Computed values

Calculations on F-decorated O vacancy near the interface of amorphous HfO$_{2}$ on amorphous SiO$_{2}$ (1.2 Å into the a-HfO$_{2}$ from interface 1) with HSE06 hybrid DFT (remark: one site in one model; includes a wider rearrangement of the stack; not checked against measurements) yield a fluorine binding energy with respect to interstitial F 4.7 Å into amorphous HfO$_{2}$ (positive = bound), Fermi level at the conduction-band minimum of amorphous HfO$_{2}$ of -1.45 eV.